DFT results

GaAl3PAs3 (Amm2), -3% biaxial strain in the (001) plane
functional: GGA-PBEsol
computed lowest direct bandgap: 1.129 eV

HfZrGe2Sb2 (Imma)
functional: r2SCAN+SOC
atomic volume: 20.9 Å³/atom

TiTe3 (titanium telluride) (P21/m)
functional: r2SCAN+D3(BJ)
density ρ: 6.599 g/cm3
mean nearest-neighbour distance: 2.805 Å
a-axis length: 5.889 Å
unit-cell parameter b: 3.744 Å
c lattice constant: 9.964 Å
β angle of the conventional unit cell: 99.39 °

Na2CdTiO4 (sodium cadmium titanium oxide) (I-4)
functional: GGA-PBEsol
ε_∞ (isotropic average): 3.384
directionally averaged long-wavelength refractive index: 1.839
double refraction (n_e − n_o): 0.072

intermetallic CoCu5 (Cmmm)
functional: HSE
remark: without LO-TO splitting
highest phonon wavenumber at q = 0 (without LO–TO splitting): 243 1/cm

intermetallic Mn2CoAl (F-43m), biaxially strained by +3% in the (110) plane
functional: r²SCAN
strain energy: 19.97 meV/atom
mean in-plane stress σ_∥ (positive = tensile): 7.744 GPa

GeSiC (P3m1), -1% uniaxial strain along [0001]
functional: r²SCAN
atomic volume: 14.0 Å³/atom

LuSi2NbO8 (I-4m2)
functional: PET-OMAD-S (machine-learned potential)
atomic volume: 10.9 Å³/atom